DFT results

ωB97M-V//ωB97X-D3(BJ) gives gaseous FeI2⁻ (anion of: iron diiodide) a multiplicity of the most stable spin state of 4. ωB97M-V//ωB97X-D3(BJ) gives gaseous MoCl2Br (name: bromodichloromolybdenum) a multiplicity of the most stable spin state of 4.